{"formula": "La2Ni4Sb2CN", "sg": "C2/m", "xc": "r2SCAN meta-GGA", "theoretical E_gap [eV]": 0.00}
{"formula": "WSi", "sg": "P2_13", "case": "+3% uniaxial strain parallel to [111]", "xc": "HSE06 hybrid DFT", "theoretical E_gap [eV]": 0.00}
{"formula": "InBiSe2", "sg": "R3m", "case": "+0.5% uniaxial strain along [1-100]", "xc": "DSH", "remark": "doubtful: the k-points may have missed a band edge, or a crossing of bands", "theoretical E_gap [eV]": 0.60}
{"formula": "MnFeCoNi5", "sg": "P4/mmm", "xc": "DFT (PBEsol)", "theoretical E_gap [eV]": 0.00}
{"formula": "Mg2CdS2Te", "sg": "Cmc21", "case": "+3% biaxial strain in the (001) plane", "xc": "DFT-LDA", "theoretical E_gap [eV]": 1.81}
{"formula": "MgCeRu2P2", "sg": "P-3m1", "xc": "r2SCAN meta-GGA", "theoretical E_gap [eV]": 0.00}
{"formula": "Ge2O3H2", "sg": "R-3", "xc": "GW (G0W0@PBEsol)", "theoretical E_gap [eV]": 7.22}
{"formula": "Mg5PrLu2", "sg": "I4/mmm", "xc": "DFT (PBEsol)", "theoretical E_gap [eV]": 0.00}
{"formula": "InYAl2N4", "sg": "P3m1", "xc": "GW (G0W0@HSE06)", "theoretical E_gap [eV]": 2.69}
{"formula": "PbCdSnS3", "sg": "P3m1", "xc": "r2SCAN+SOC", "theoretical E_gap [eV]": 0.41}
{"formula": "Cs4CdSc2Cl12", "sg": "R-3m", "case": "shear strain of +2.25% between the [11-20] and [1-100] directions", "xc": "MS0", "theoretical E_gap [eV]": 4.20}
{"formula": "PdNi2Zn", "sg": "P4/mmm", "xc": "r2SCAN meta-GGA", "theoretical E_gap [eV]": 0.00}
{"formula": "SO2", "sg": "Aea2", "case": "at p = 0.5 GPa", "xc": "DD-PBE0", "theoretical E_gap [eV]": 6.79}
{"formula": "CrSeBr", "sg": "C2/m", "case": "uud state", "xc": "HSE12", "theoretical E_gap [eV]": 2.31}
{"formula": "Ba4SnBr10", "sg": "I4/m", "xc": "PBE0", "theoretical E_gap [eV]": 5.11}
{"formula": "Pt2Ni2Ru3Rh", "sg": "I4mm", "xc": "DFT (PBEsol)", "theoretical E_gap [eV]": 0.00}